Simulation summary

We ran HSE06 on substitutional W on the Hf site neighboring substitutional Al on the Zr site in hafnium zirconate (HfZrO4) in Pc, no. 7 (polar orthorhombic phase, Hf and Zr in alternate (001) planes, charge 0, spin 1/2, about C1 symmetry, nucleus: O with 1 W at 2.06 Å, 2 Zr at 2.12 to 2.24 Å, 1 Hf at 2.35 Å and 1 O at 2.37 Å, 2.06 Å from the atom with the most spin) and found that its ¹⁷O HFC principal value A_ii (lowest in magnitude) is 4.58 MHz, its ¹⁷O principal hyperfine coupling constant (middle by magnitude) is 7.46 MHz, its ¹⁷O principal hyperfine coupling constant (largest in magnitude) is -11.8 MHz and its core-polarisation term of the isotropic ¹⁷O HFCC is 2.63 MHz.